{"compound": "Mo(HCl)N adsorbed on the Mo/N-terminated (001) surface of β-Mo₂N", "method": "rev-vdW-DF2", "remark": "some starts fell apart, so it may be short-lived", "shortest molybdenum-molybdenum bond from adsorbate to surface [Å]": 2.43, "minimum bond length from adsorbed-species molybdenum to surface nitrogen [Å]": 2.65, "minimum bond length from adsorbed-species nitrogen to surface molybdenum [Å]": 2.10, "Mo-Cl bond length of the adsorbed species [Å]": 2.52, "Cl-H bond length of the adsorbed species [Å]": 1.31, "Mo-N bond length of the adsorbed species [Å]": 1.83}